TASK on r²SCAN geometries run on AlSb:Ge (F-43m, N_Ge = 5.4×10²⁰ cm⁻³, 3.12% of Sb sites), ordered neutral dopants, r2SCAN+rVV10 lattice parameters of the pristine host, spin-orbit coupling neglected (remark: the same calculation in HSE06 missed its lab check) finished: calculated doping-induced change in the separation of the host-like conduction and valence band edges = -0.037 eV
r2SCAN run on F-43m GaP with [Ge_Ga] = 1.5×10²¹ cm⁻³ (6.25% of Ga sites), periodic neutral impurities, r2SCAN lattice of the undoped host, spin-orbit coupling neglected (remark: the same calculation in HSE06 missed its lab check) finished: calculated doping-induced change in the separation of the host-like conduction and valence band edges = -0.110 eV
HSE06 on r²SCAN geometries run on Ge_Ti-doped cubic SrTiO₃ (Pm-3m) at 12.5% Ti-site occupancy (2.1×10^21 cm^-3), periodic neutral impurities, r2SCAN lattice of the undoped host, spin-orbit coupling neglected (remark: this method missed its lab check) finished: calculated doping-induced change in the separation of the host-like conduction and valence band edges = 0.045 eV
TASK on r²SCAN geometries run on Ga-site-doped GaN (P63mc, [Y]/([Y]+[Ga]) = 6.25%, N_Y = 2.7×10²¹ cm⁻³), periodic neutral impurities, r2SCAN lattice of the undoped host, spin-orbit coupling neglected (remark: the same calculation in HSE06 missed its lab check) finished: calculated doping-induced change in the separation of the host-like conduction and valence band edges = 0.158 eV
HSE06 on r²SCAN geometries run on InSb:Bi (F-43m, N_Bi = 4.5×10²⁰ cm⁻³, 3.12% of Sb sites), ordered neutral dopants, r2SCAN+rVV10 lattice parameters of the pristine host, spin-orbit coupling neglected (remark: this method missed its lab check) finished: calculated doping-induced change in the separation of the host-like conduction and valence band edges = -0.043 eV
LAK on r²SCAN geometries run on ZnSe (F-43m) with Li on 6.25% of the Zn sites (1.4×10²¹ cm⁻³), periodic array of neutral dopants, at the undoped r2SCAN lattice, no spin-orbit coupling (remark: the same calculation in HSE06 missed its lab check) finished: calculated doping-induced change in the separation of the host-like conduction and valence band edges = 0.128 eV
TASK on r²SCAN geometries run on BP (F-43m) with C on 3.12% of the B sites (1.3×10²¹ cm⁻³), periodic array of neutral dopants, at the undoped r2SCAN lattice, no spin-orbit coupling (remark: the same calculation in HSE06 missed its lab check) finished: calculated doping-induced change in the separation of the host-like conduction and valence band edges = -0.056 eV
TASK on r²SCAN geometries run on Ge (Fd-3m) doped with 1.56 at.% substitutional Se (6.8×10²⁰ cm⁻³), non-SOC calculation, ordered array of neutral impurities, host at its undoped r2SCAN lattice constants, conduction band edge defined at L (remark: not checked against measurements; the band edge that is followed isn't the host's outermost in this method; its carriers are neither clearly free nor bound) finished: calculated doping-induced change in the separation of the host-like conduction and valence band edges = -0.022 eV
LAK on r²SCAN geometries run on AlSb (F-43m) with O on 1.56% of the Sb sites (2.7×10²⁰ cm⁻³), periodic array of neutral dopants, at the undoped r2SCAN+rVV10 lattice, site symmetry 3m, no spin-orbit coupling (remark: not checked against measurements; other states lie between the host-like edges) finished: calculated doping-induced change in the separation of the host-like conduction and valence band edges = 0.032 eV
HSE06 on r²SCAN geometries run on CdTe:As (F-43m, N_As = 4.5×10²⁰ cm⁻³, 3.12% of Te sites), ordered neutral dopants, r2SCAN+rVV10 lattice parameters of the pristine host, spin-orbit coupling neglected (remark: this method missed its lab check) finished: calculated doping-induced change in the separation of the host-like conduction and valence band edges = -0.076 eV
LAK on r²SCAN geometries run on 3C-SiC (F-43m) with Zn on 1.56% of the C sites (7.6×10²⁰ cm⁻³), periodic array of neutral dopants, at the undoped r2SCAN lattice, no spin-orbit coupling (remark: not checked against measurements) finished: calculated doping-induced change in the separation of the host-like conduction and valence band edges = 0.126 eV
LAK on r²SCAN geometries run on F-43m GaP with [Si_P] = 1.5×10²¹ cm⁻³ (6.25% of P sites), periodic neutral impurities, r2SCAN lattice of the undoped host, spin-orbit coupling neglected (remark: the same calculation in HSE06 missed its lab check) finished: calculated doping-induced change in the separation of the host-like conduction and valence band edges = -0.205 eV
TASK on r²SCAN geometries run on Si₃Ge (P-4m2) doped with nitrogen to 2.5×10²⁰ cm⁻³ (2.08% of the germanium sites), chemically ordered alloy, supercell of neutral dopants, lattice constants from undoped r2SCAN, m dopant site, SOC not included (remark: not checked against measurements; another form is close in energy, and other methods may prefer it; other states lie between the host-like edges) finished: calculated doping-induced change in the separation of the host-like conduction and valence band edges = -0.006 eV
LAK on r²SCAN geometries run on anatase TiO₂:Cl (I41/amd) with Cl_O on 0.781% of O sites, 4.6×10²⁰ cm⁻³, periodic array of neutral dopants, undoped r2SCAN lattice, site symmetry m, no SOC (remark: the same calculation in HSE06 missed its lab check; another form is close in energy, and other methods may prefer it) finished: calculated doping-induced change in the separation of the host-like conduction and valence band edges = 0.052 eV
r2SCAN run on cubic BN (F-43m) with Be on 1.56% of the B sites (1.3×10²¹ cm⁻³), periodic array of neutral dopants, at the undoped r2SCAN lattice, no spin-orbit coupling (remark: the same calculation in HSE06 missed its lab check) finished: calculated doping-induced change in the separation of the host-like conduction and valence band edges = -0.039 eV
TASK on r²SCAN geometries run on hexagonal SiC (4H, P6₃mc) containing 7.6×10²⁰ Cd atoms/cm³ in place of 1.56% of the C atoms, periodically repeated neutral dopants, h site coordinated by 4 Si, r2SCAN lattice constants of the pristine host, site symmetry 3m, no SOC (remark: not checked against measurements; other states lie between the host-like edges) finished: calculated doping-induced change in the separation of the host-like conduction and valence band edges = 0.154 eV
LAK on r²SCAN geometries run on InAlP2 (P-4m2) with O on 3.12% of the P sites (6.8×10²⁰ cm⁻³), ordered alloy, periodic array of neutral dopants, at the undoped r2SCAN lattice, no spin-orbit coupling (remark: not checked against measurements; other states lie between the host-like edges) finished: calculated doping-induced change in the separation of the host-like conduction and valence band edges = 0.129 eV
r²SCAN on r²SCAN+rVV10 geometries run on C-substituted 2H-MoSe₂ (P63/mmc, 2.08% of Se replaced, N_C = 6.7×10²⁰ cm⁻³), periodically doped bulk layered solid, neutral dopants, cell held at the pristine r2SCAN+rVV10 size and shape, no spin-orbit interaction (remark: not checked against measurements; other states lie between the host-like edges) finished: calculated doping-induced change in the separation of the host-like conduction and valence band edges = 0.137 eV
TASK on r²SCAN geometries run on InSb:S (F-43m, N_S = 2.3×10²⁰ cm⁻³, 1.56% of Sb sites), ordered neutral dopants, r2SCAN+rVV10 lattice parameters of the pristine host, spin-orbit coupling neglected (remark: the same calculation in HSE06 missed its lab check) finished: calculated doping-induced change in the separation of the host-like conduction and valence band edges = -0.095 eV
HSE06 on r²SCAN geometries run on F-43m ZnTe with [Sb_Te] = 1.1×10²¹ cm⁻³ (6.25% of Te sites), ordered neutral dopants, r2SCAN+rVV10 lattice parameters of the pristine host, spin-orbit coupling neglected (remark: this method missed its lab check) finished: calculated doping-induced change in the separation of the host-like conduction and valence band edges = -0.142 eV
HSE06 on r²SCAN geometries run on anatase TiO₂ (I41/amd) with Zr at 6.25% of the Ti positions and a dopant density of 1.8 × 10²¹ /cm³, periodic neutral impurities, r2SCAN lattice of the undoped host, spin-orbit coupling neglected (remark: this method missed its lab check) finished: calculated doping-induced change in the separation of the host-like conduction and valence band edges = 0.058 eV
LAK on r²SCAN geometries run on heavily doped InGaZnO₄ (R3m) in which 1.4×10²¹ vanadium atoms per cm³ replace 11.1% of the gallium atoms, non-SOC calculation, crystal with distinct Ga and Zn layers, ordered array of charge-neutral dopants, local symmetry Cs, undoped lattice constants from r2SCAN (remark: not checked against measurements; another form is close in energy, and other methods may prefer it; other states lie between the host-like edges) finished: calculated doping-induced change in the separation of the host-like conduction and valence band edges = 0.074 eV
TASK on r²SCAN geometries run on InAlP2 (P-4m2) with Ge on 6.25% of the In sites (6.8×10²⁰ cm⁻³), ordered alloy, periodic array of neutral dopants, at the undoped r2SCAN lattice, no spin-orbit coupling (remark: not checked against measurements; other states lie between the host-like edges; the band edge that is followed isn't the host's outermost in this method) finished: calculated doping-induced change in the separation of the host-like conduction and valence band edges = -0.034 eV
LAK on r²SCAN geometries run on In₂O₃ (Ia-3) doped with titanium to 4.8×10²⁰ cm⁻³ (1.56% of the indium sites), periodically repeated neutral dopants, site with 6 O neighbors and point symmetry 2, r2SCAN lattice constants of the pristine host, no SOC (remark: the same calculation in HSE06 missed its lab check; another form is close in energy, and other methods may prefer it) finished: calculated doping-induced change in the separation of the host-like conduction and valence band edges = 0.039 eV